Calculated properties

When a (110) superlattice of rock-salt MgO and CaO (1 and 1 cation planes in turn, stress-free) is calculated with HSE06 on r2SCAN+rVV10 geometries (remark: not checked against measurements), the energy relative to 0.5 rock-salt MgO + 0.5 rock-salt CaO is 346.4 meV per formula unit.